Calculated properties

HSE06@PBE run on InGaSSe (space group R3m), sheet, 1 layer finished: electron affinity = 4.20 eV